Calculated properties

PET-OMat-S (machine-learned potential) run on tetragonal CoPtNi2Ag4 [I4mm] (remark: without LO-TO splitting) finished: highest optical phonon frequency at Γ = 206 cm⁻¹